First-principles data

Calculations on vacancy-mediated Mn diffusion on the Mo sublattice in Mo (Im-3m) (path: the lowest for long-range travel) with DFT (PBEsol) (remark: a rival form or path lies close; this method missed its lab check) yield a lowest eigenvalue of the saddle-point elastic dipole tensor relative to the orientation-averaged ground state (positive for lattice expansion) of -6.0 eV, a ΔP_2 (ΔP_1 ≤ ΔP_2 ≤ ΔP_3), principal values of the saddle-point elastic dipole minus the orientation-averaged ground-state dipole, positive = expansive of 0.3 eV and a highest principal value of the activation elastic dipole tensor (saddle point minus orientation-averaged ground state, positive for expansion) of 0.4 eV.

Calculations on the gas-phase reaction GaCl(NMe2)2 → GaCl(NMe2) + NMe2 with a collision-limit estimate on r2SCAN-D4//PBE0-D3(BJ) (remark: not checked against measurements) yield an upper-bound log10 k(p→∞) at 200 °C, with k in s⁻¹ of -10.5, an upper-bound log10 k(p→∞) at 300 °C, with k in s⁻¹ of -5.2 and an upper-bound log10 k(p→∞) at 400 °C, with k in s⁻¹ of -1.5.

Calculations on an unsupported 8-cation-layer HfO2 (100) slab cleaved from the tetragonal P42/nmc phase (indices referred to a 3.6 × 3.6 × 5.2 Å cell, 1 × (2 N substituting for 3 O) per 37 Å² surface cell on each side) with HSE06 on r2SCAN+rVV10 geometries (remark: this method missed its lab check; it may have no barrier to the lower form; only metastable; the k-mesh can miss a band edge) yield an average bulk-referenced IP of the two surfaces of 7.06 eV.

With LC-ωPBE-D3(BJ)/SMD//B3LYP-D4, we obtain for the aqueous cleavage of the Ge-N bond of Ge(OH)3-NHGeH3 (a cluster model of germanium oxynitride) by OH⁻ (3 additional explicit water molecules, 1 M etchant, associative mechanism) (remark: this method missed its lab check) an activation free energy at 25 °C (largest rise from the reactants or any earlier minimum) of 38.6 kJ mol⁻¹ and a per-bond log10 TST rate (rate in s⁻¹) for 1 M etchant at T = 25 °C of 6.0.

With r2SCAN-D4//ωB97X-D3(BJ), we obtain for the gas-phase dissociative ionization e⁻ + HfF4(py) → HfF4⁺ + pyridine + 2 e⁻ (py: pyridine) (remark: not checked against measurements) a thermochemical threshold at 0 K of 14.83 eV.

With transition-state theory on PBE0-D3(BJ) on r2SCAN+rVV10 geometries, we obtain for one Xe atom in organosilicate glass (SiCOH) with CH2 as a quarter of its bridges (modelled as Si32C16O48H32) (remark: not checked against measurements; the glass is a bond-switching model; may hold only below about 10^4 Pa; uncertain by an order of magnitude or more; a real film may be far more permeable) a decadic logarithm of the gas permeability coefficient in mol/(m s Pa), low-concentration limit, 25 °C, median of 5 model cells of -37.6.

Calculations on a Ga atom (bonded to 3 As at 2.37 to 2.42 Å; 3.3 Å from the defect's centre; 3.9 Å into the In0.5Ga0.5As from the interface) at an As vacancy (charge +3; 1.9 Å into the In0.5Ga0.5As from the interface) in a stack of Al2O3 on cation-terminated In0.5Ga0.5As(001) with r2SCAN ΔSCF on HSE06 geometries (remark: atoms' shifts narrowly missed their lab check; one small model of the interface; the alloy is an ordered stand-in; includes a wider rearrangement of the stack; a bond of the stack has broken) yield a Ga 2p XPS peak shift towards higher binding energy from the mean peak position inside defect-free In0.5Ga0.5As of 0.83 eV.

Calculations on the gas-phase abstraction Mo((CH3)3CN)2(N(CH3)2)2 + H → Mo(CH3C(CH2)(CH3)N)((CH3)3CN)(N(CH3)2)2 + H2 with PBE0-D3(BJ)//ωB97X-D3(BJ) (remark: the same calculation in ωB97M-V missed its lab check on activation energies) yield a H(TS) − H(separated reactants) at 298 K on the doublet (S = 1/2) surface of 26.6 kJ mol⁻¹.

With DFT (PBEsol), we obtain for interstitial N (N_i) diffusion in Nb (Im-3m) (path: the lowest for long-range travel) (remark: an unconfirmed saddle) a migration barrier of 1.48 eV.

Calculations on a Si dangling bond (backed by two O and one Si) with added SH near the interface of SiO2 on Si(110) (at a depth of 1.4 Å in amorphous SiO2 from interface 1) with hybrid DFT (HSE06) (remark: one site in one model) yield a net spin magnetic moment in charge state 0 of 0.00 μB.

With transition-state theory on r2SCAN+rVV10, we obtain for the reaction O-H* + Hf(NMe2)4 → O-Hf(NMe2)3* + HNMe2 (Hf(NMe2)4 = tetrakis(dimethylamido)hafnium) at a full inhibitor layer of aniline (bound by aniline + OH* → C6H6N* + H2O; 2.7 per nm²), less one molecule per cell, on amorphous MoO3 with 4.1 OH/nm² (model of the native oxide on Mo) (1.46 nm² slab cell, gas phase at 10 Pa) (remark: not checked against measurements; one patch of a glass that a learned potential made; with estimated vibrations) an E_a for desorption of the gaseous product (Arrhenius, 250 °C) of 0.74 eV, a log10 of the frequency factor for desorption of the gaseous product in s⁻¹ at 250 °C of 18.8 and a log10 k in s⁻¹ for the product desorption step at 250 °C of 11.7.

Calculations on Bi substituting for Al in α-Al2O3 (neutral charge state, isotropic average) with PBEsol (partly with r2SCAN force constants) + T-matrix and Boltzmann transport (remark: the same calculation in r2SCAN missed its lab check; may not be converged in the phonon mesh) yield a lattice heat conductivity for 1 × 10¹⁷ defects per cubic centimetre at room temperature of 36.4 W/(m·K), a lattice component of the thermal conductivity at room temperature with 1 × 10¹⁸ defects per cm³ of 36.0 W/(m·K), a lattice thermal conductivity κ_l (300 K, 1e19 defects/cm³) of 33.2 W/(m·K), a k_ph (300 K, defect conc. 1e20 cm⁻³) of 23.0 W/(m·K) and a k_L (300 K, defect conc. 1e21 cm⁻³) of 8.78 W/(m·K).

Calculations on a free-standing 1.85 nm thick (100) film of Ag (Fm-3m) (9 ML thick) with PBEsol + non-self-consistent spin-orbit coupling on rescaled r2SCAN geometries yield a g(E_F), electronic density of states per atom at the Fermi level of 0.264 states/(eV atom).

Calculations on the transition state in the aqueous cleavage of the Ge-H bond of GeH3-H by F⁻ (3 further explicit waters, etchant at 1 mol/L, direct path with no adduct; at this point: Ge-F forms, Ge-H breaks and H transfer) with B3LYP-D4/C-PCM yield a d(Ge–H) for the bond to the leaving group of 2.068 angstrom, an unsigned wavenumber of the imaginary mode of 642 cm^-1, a r(Ge–F, forming) of 1.884 angstrom and a ∠(forming bond, bond to LG) of 177 °.

With DD-PBE0 on HSE06 geometries, we obtain for the Hf-H pair (Hf_Si–H_i) in α-quartz SiO2 (P3_221) (charge 0, spin 1/2, about C1 symmetry, nucleus: O with 1 Si at 1.60 Å and 1 Hf at 1.93 Å, 2.43 Å from the atom with the most spin) (remark: this charge is never the stable one) an isotropic ¹⁷O HFCC of -11.0 MHz, an anisotropic ¹⁷O hyperfine coupling constant b (A∥ = a + 2b) of -6.81 MHz, an e²qQ/h for ¹⁷O of -2.91 MHz and a Voronoi spin population of the atom of 0.035 electrons.

With DFT (r2SCAN), we obtain for polar orthorhombic (Pca21) ZrO2 with Ta on 12.5% of the cation sites and compensating vacancies on 3.12% of the cation sites (stress-free, one quasi-random Zr27Ta4O64 cell, single domain, axis 1 the long one and 3 along the polarization as counted from fluorite) (remark: not checked against measurements) a stiffness coefficient C44 of 76 GPa, a stiffness coefficient C55 of 76 GPa and a stiffness coefficient C66 of 112 GPa.